{"compound": "protonolysis reaction ScCl3 + CH3C(O)OH → Sc(CH3C(O)O)Cl2 + HCl in the gas phase", "method": "transition-state theory with Eckart tunneling on PBE0-D3(BJ)//ωB97X-D3(BJ)", "remark": "the same calculation in ωB97M-V missed its lab check on rates; in ωB97M-V at 300 °C it's limited by collisions, so only an upper bound; overstated, as the saddle lies below the reactants", "log10 k at 100 °C (high-pressure limit, k in cm³ molecule⁻¹ s⁻¹)": -9.5, "log10 k at 200 °C (high-pressure limit, k in cm³ molecule⁻¹ s⁻¹)": -9.4, "log10 k at 300 °C (high-pressure limit, k in cm³ molecule⁻¹ s⁻¹)": -9.4, "log10 k at 400 °C (high-pressure limit, k in cm³ molecule⁻¹ s⁻¹)": -9.4}
{"compound": "Si3Ge in the P-4m2 structure with 2.08% substitution of Si by Ti (7.5×10²⁰ cm⁻³)", "system": "ordered alloy, periodic array of neutral dopants, site beside 2 Si and 2 Ge, at the undoped r2SCAN lattice, no spin-orbit coupling", "method": "LAK on r2SCAN geometries", "remark": "not checked against measurements", "doping-induced valence band edge shift (aligned at the host cores) [eV]": -0.107, "band-unfolding weight of the VBM state [%]": 90, "Ti contribution to the valence band maximum [%]": 13, "CBM energy of the doped crystal relative to the pristine CBM, after alignment at the host cores [eV]": 0.049, "conduction-band-edge spectral weight after doping [%]": 88, "Ti character of the CBM [%]": 1.9}